Calculated properties

ZrTiO4 [I41/a]
functional: SevenNet-0 (machine-learned potential)
mean atomic volume: 11.0 Å³/atom

MgO (100) surface [P4_2/mnm], 13.9 Å film
functional: r2SCAN+D4
remark: doubtful: it includes the strain energy of another functional's geometry
specific surface energy: 1.09 J m-2
experiment: MgO (phase not stated): surface energy 1.2 J/m² ((100) face, 77 K, effective fracture surface energy, in liquid N2, cleavage)

CuSb2GaSe5 [P3m1]
functional: LDA
DOS near EF (about ±0.2 eV): 0.197 states/eV per atom

ScVAs2Br2 [Pm], 2D form, 1 layer
functional: PBE+D3(BJ)
average nearest-neighbour interatomic distance: 2.502 Å
separation of the outermost nuclei along the surface normal: 3.405 Å
unit cell dimension a: 3.554 Å
lattice parameter b: 6.333 Å